Calculated properties

Task: estimate the r²SCAN result for Ir2Ge3 (space group P63/mmc, no. 194).
Answer: net spin moment 0.00 μ_B/atom

Task: estimate the r²SCAN+rVV10, against HSE06's band edges result for a substitutional gallium impurity at the germanium site in Ge4SiSe6 (space group Cc, no. 9).
Answer: trap depth of the deepest defect level, relative to the nearest band edge 0.61 eV, donor ionization energy ΔED from the conduction band edge 1.08 eV and depth of the impurity acceptor level above the top of the valence band 0.61 eV